r2SCAN+rVV10 run on IrAgK₂Cl₆ (space group P3̄m1) finished: density ρ = 3.69 g/cm^3, energy above the convex hull of competing phases = 31 meV/atom, cohesion energy = 3.40 eV/atom
r²SCAN run on Al₃ScN₄ (space group I4̄2m) finished: theoretical Kane energy at the minimum direct band gap = 0.20 eV
r²SCAN run on ZrHf₄C₄ (space group I4/m), (310) facet finished: surface formation energy = 2.01 J m-2
r2SCAN+rVV10 run on InZnAgTe₃ (space group Cm), (001) facet finished: surface formation energy = 0.47 J m-2
r2SCAN+DMFT at 600 K with a fixed double counting, paramagnetic, from the conductivity under 0.5 eV run on Ga₃Mn₅ (space group P6₃/mcm) finished: DMFT plasma energy from the partial conductivity sum rule with a cutoff of 0.5 eV = 3.26 eV
r2SCAN+rVV10 run on WPb₃O₆ (space group C2/c) finished: magnetization M = 0.00 μB per atom
HSE06 run on Al2GeTe (space group I-42d) finished: theoretical minimum vertical gap between the valence and conduction bands = 1.64 eV, theoretical SOC-corrected band gap = 1.48 eV, density ρ = 3.94 g/cm^3, energy above the convex hull of competing phases = -1 meV/atom
r²SCAN run on Ag₂SiP₂ (space group I4̄2d) finished: density ρ = 5.54 g/cm^3, energy above the convex hull of competing phases = -14 meV/atom, cohesion energy = 3.55 eV/atom
r2SCAN+rVV10, from the Fermi surface run on Ba₂N (space group R3̄m) finished: average Drude plasma frequency = 2.16 eV
r2SCAN+rVV10 run on Ba2Sn (space group Pnma), (111) surface finished: surface formation energy = 0.58 J m-2
r2SCAN+rVV10 run on Sn₄Mg₄Ca₃ (space group Immm) finished: magnetization M = 0.00 μB per atom
r2SCAN+rVV10 run on BiGdTe₃ (space group R3m) (remark: without scattering by spins) finished: r2SCAN-BTE κ_l ∥ a at 300 K = 2.61 W/mK, phonon thermal conductivity along b at 300 K from r²SCAN Boltzmann transport calculations = 2.61 W/mK, lattice thermal conductivity along the c axis at 300 K (BTE, r2SCAN) = 0.91 W/mK, largest principal value of the lattice thermal conductivity tensor at 300 K from r²SCAN with van der Waals interactions = 2.6 W/mK
Boltzmann equation in r2SCAN+rVV10, with S's mass set to 79 run on Ga₂GeS (space group I4̄2d), temperature: 300, mass of: S, mass: 79.0 finished: coherence fraction κ_C/(κ_P + κ_C) at 300 K from r2SCAN BTE calculations with one element's mass modified = 1.79 %, relative weight of four-phonon processes in the scattering of heat-conducting phonons at 300 K after changing the mass of one atomic species (r2SCAN Boltzmann transport) = 8.8 %, phonon MFP at 50% κ_L accumulation at 300 K from the r2SCAN BTE with the atomic mass of one element modified = 85.8 nm, r2SCAN phonon thermal conductivity in the a direction at 300 K from Boltzmann transport theory with one element's mass artificially altered = 10.68 W/mK, b-axis lattice thermal conductivity at 300 K (BTE, r2SCAN) with the atomic mass of one element changed = 10.68 W/mK, c-axis lattice thermal conductivity at 300 K from the Boltzmann transport equation in r2SCAN with the atomic mass of one element altered = 10.14 W/mK
DD-RSH-CAM with spin-orbit coupling run on CdAl4As4Se (space group R3m) finished: offset of the lowest direct gap above the band gap calculated with DD-RSH-CAM = 0.21 eV
r²SCAN run on ScCa₂O₃ (space group Immm) finished: electrical resistivity of a square nanowire 8 nm wide at 300 K (r2SCAN, with any SOC correction) = 38.5 micro-ohm cm, r2SCAN Drude scattering time τ of electrons at 300 K, including any SOC correction = 11.5 fs, phonon contribution to the resistivity at 77 K from Ziman's formula with the r2SCAN functional and any spin-orbit coupling (SOC) correction = 1.28 micro-ohm cm, plasma frequency ω_p (r²SCAN, with any spin-orbit correction) = 4.23 eV, temperature coefficient of the phonon-limited resistivity at 300 K (r2SCAN, with any spin-orbit correction) = 0.442 % per K, ratio of worst-direction to best-direction resistivity in r2SCAN, after any SOC correction = 1.17
r2SCANh run on WMo2O8 (space group P-3m1) finished: volume per atom = 15.6 Å^3/atom
r2SCAN+rVV10 run on Zr2NiAs (space group P21/m), (012) surface, no spin finished: surface formation energy = 1.75 J m-2
r²SCAN run on OsYB₂ (space group Pnma) finished: magnetization M = 0.00 μB per atom
r2SCAN+rVV10 run on SrZnBi2 (space group I4/mmm) finished: volume per atom = 29.3 Å^3/atom
r²SCAN run on Ir₂YO₆ (space group P3̄1m), (0001) facet (remark: may be polar) finished: surface formation energy = 1.12 J m-2
AMSET without the carriers' screening of phonons (r2SCAN's bands fitted to HSE06's, with spin-orbit coupling) run on Cs₂P₂S₆ (space group Immm) finished: μ_n at 900 K from AMSET = 1 cm2/V·s, (S²σ)_max (n-type, T = 900 K, AMSET) = 1.7 μW/(cm K²), n-type Seebeck coefficient S (10¹⁹ cm⁻³, 900 K, AMSET) = -515 μV K⁻¹, peak n-type ZT at 900 K with an assumed lattice thermal conductivity = 0.15, electron drift mobility along the second-best axis at T = 900 K from AMSET = 1 cm2/V·s, inverse electron lifetime due to polar phonons in the impurity-free crystal at 900 K = 976.0 per ps
r²SCAN run on Pd₃MnGe₂ (space group Pmc2₁) finished: density ρ = 9.43 g/cm^3, energy above the convex hull of competing phases = 20 meV/atom, cohesion energy = 4.33 eV/atom, N(E_F) = 0.28 per eV per atom
r2SCAN, from the optical spectrum run on Bi₅InNa₂ (space group I4/mmm) finished: Drude plasma frequency = 6.10 eV
strained cells' stresses (r2SCAN) run on Cu2ZnSiSe4 (space group Pmn21) finished: longitudinal modulus C_L as entered in AMSET = 112 GPa